{"compound": "TaNb2N5", "space_group": "Cmcm", "method": "r2SCANh", "magnetic moment per atom [μB per atom]": 0.00}
{"compound": "AgGaSn2Bi4", "space_group": "I4/mmm", "method": "r2SCAN+rVV10", "magnetic moment per atom [μB per atom]": 0.00}
{"compound": "Ba6MgHf3RuOsO18", "space_group": "Pm", "method": "DFT-r2SCAN", "magnetic moment per atom [μB per atom]": 0.00}
{"compound": "YScAl2O3N2", "space_group": "Cmcm", "method": "DFT-r2SCAN", "magnetic moment per atom [μB per atom]": 0.00}
{"compound": "TiNi6Si", "space_group": "P4/mmm", "method": "DFT-r2SCAN", "magnetic moment per atom [μB per atom]": 0.00}
{"compound": "GaTi4N3", "space_group": "P63/mmc", "method": "DFT-r2SCAN", "magnetic moment per atom [μB per atom]": 0.00}
{"compound": "Ta2ON2", "space_group": "Cmcm", "method": "DFT-r2SCAN", "magnetic moment per atom [μB per atom]": 0.00}
{"compound": "NiCu3", "space_group": "Cmmm", "method": "DFT-r2SCAN", "remark": "the magnetic order is undecided", "magnetic moment per atom [μB per atom]": 0.08}
{"compound": "orthorhombic perovskite terbium orthoferrite", "method": "DFT-r2SCAN", "remark": "4f moments left out", "magnetic moment per atom [μB per atom]": 0.00}
{"compound": "Ca3Mn4Bi4Te", "space_group": "R-3m", "method": "r2SCAN+rVV10", "magnetic moment per atom [μB per atom]": 0.00}
{"compound": "AlAsO4", "space_group": "Cmmm", "method": "r2SCAN+rVV10", "magnetic moment per atom [μB per atom]": 0.00}
{"compound": "Ba2MnTaO6", "space_group": "I4/mmm", "method": "r2SCAN+U", "magnetic moment per atom [μB per atom]": 0.00}
{"compound": "VSiO3", "space_group": "R-3", "method": "DFT-HSE06", "magnetic moment per atom [μB per atom]": 0.00}
{"compound": "Ga2Te3 (gallium(III) telluride)", "space_group": "Imm2", "method": "DFT-r2SCAN", "magnetic moment per atom [μB per atom]": 0.00}
{"compound": "Zr9CoPd9Pb8Bi", "space_group": "Imm2", "method": "DFT-PBEsol", "magnetic moment per atom [μB per atom]": 0.00}
{"compound": "Cu4CrSe5", "space_group": "R3m", "method": "r2SCAN+rVV10", "remark": "the magnetic order is undecided", "magnetic moment per atom [μB per atom]": 0.26}